Computed values

C15 TiCo2 (space group Fd-3m), +3% biaxial strain in the (110) plane | HSE12 | average DOS within approximately ±0.2 eV of the Fermi level: 0.660 states/eV per atom | strain energy: 10.69 meV per atom | average in-plane normal stress (+ tensile, − compressive): 8.621 GPa